1. (100) silicon with a 2×1 dimer reconstruction and every dimer atom singly F-terminated, etch step (*Si)2(*SiF)SiF + MeOH(g) → (*Si)2(*SiF)Si(OCH3) + HF(g) (MeOH replacing F), 1.18 nm² supercell: r²SCAN+rVV10 (remark: its k-points omit Γ, so the gap may be too wide) calculated gap between the highest occupied and lowest unoccupied levels of the thin slab before reaction, including surface states 1.43 eV, calculated thin-slab band gap including surface states at the transition state 1.42 eV, calculated thin-slab E_gap incl. surface states after reaction and desorption of any volatile product 1.43 eV